First-principles data

DFT (r2SCAN) gives monoclinic lanthanum tantalate in No. 14 a density of 7.78 g/cm³, an energy above competing phases of -54 meV/atom and a cohesive energy of 7.40 eV/atom.
DFT (r2SCAN) predicts that the (11-21) surface of ScAl9N10 in P3m1 (remark: may be polar) has a surface energy of 2.42 J/m².
DFT (r2SCAN) gives the orthorhombic YRhO₃ (101) surface in No. 62 (remark: may be polar) a surface energy of 2.11 J/m².
r²SCAN+U predicts that tetragonal NiScAlO₄ in No. 91 has a largest atomic moment of 1.69 μB, a magnetisation of 0.00 T and a lead of parallel spins over the best other order of -2 meV per magnetic atom.
DFT (r2SCAN) predicts that the (112) surface of Ir4SnSb3 in Pmmn has a work function of 4.50 eV.
DFT (r2SCAN) predicts that trigonal KLaHf₂Te₂O₁₂ in No. 147 has a volume of 15.3 Å³ per atom.
r²SCAN+D3 predicts that cubic Co₃CuGa₄ in No. 229 has a volume of 11.8 Å³ per atom.
hybrid DFT (HSE06) gives orthorhombic perovskite neodymium indate an energy of formation of -2.55 eV per atom.
DFT (PBEsol) predicts that monoclinic CsCuSiS₃ in No. 12 has a net moment of 0.00 μB per atom.
DFT (r2SCAN) predicts that the (10-1) surface of Ba5IrO8 in P-1 (on: anion) has an adsorption energy of H on an anion of -1.30 eV.
DFT (r2SCAN) gives orthorhombic Pd₃B in No. 62 a shear modulus of 56 GPa and a Young's modulus of 154 GPa.
r²SCAN+rVV10 gives a neutral vacancy on the Bi sublattice in orthorhombic BiIn₂S₄ in No. 74 (Bi-rich) a defect formation energy of -1.36 eV.
hybrid DFT (HSE06) predicts that tetragonal KBe₄P₃ in No. 123 has a calculated least direct gap of 1.64 eV.
DFT (r2SCAN) predicts that orthorhombic scandium(III) sulfide (Sc₂S₃) in No. 62 has a volume of 18.4 Å³ per atom.
DFT (r2SCAN) predicts that trigonal rubidium aluminum tungstate (RbAlW₂O₈) in No. 164 has a density of 5.01 g/cm³ and an energy above competing phases of 14 meV/atom.
r²SCAN+rVV10 predicts that tetragonal GaTaF₆ in No. 132 has a density of 4.74 g/cm³, an energy above competing phases of 47 meV/atom and a cohesive energy of 5.15 eV/atom.